Computed values

Within r²SCAN, AlTi4N3 (P63/mmc) (wavelength: 633, thickness: 10) is found to have a least plasma energy over polarisations of 1.66 eV, a ratio of the second-greatest to the greatest of the three principal plasma energies of 0.96, a reflectance at 633 nm of 66 %, a plasmonic quality −ε1/ε2 at 633 nm of 0.35, a lightness L* of 84 and a redness a* of -1. tetragonal Hg<sub>2</sub>SnSiAs<sub>4</sub> (I-4) (temperature: 300) was studied in HSE (remark: without scattering by electrons, k-mesh untested), where its lattice thermal conductivity in its best direction at 300 K by the Boltzmann equation in HSE06 equals 1.40 W/(m K), its mean lattice thermal conductivity with one isotope of each element at 300 K by the Boltzmann equation in HSE06 equals 1.36 W/(m K), its lattice thermal conductivity along a at 300 K by the Boltzmann equation in HSE06 equals 1.40 W/(m K), its lattice thermal conductivity along b at 300 K by the Boltzmann equation in HSE06 equals 1.40 W/(m K) and its lattice thermal conductivity along c at 300 K by the Boltzmann equation in HSE06 equals 1.25 W/(m K).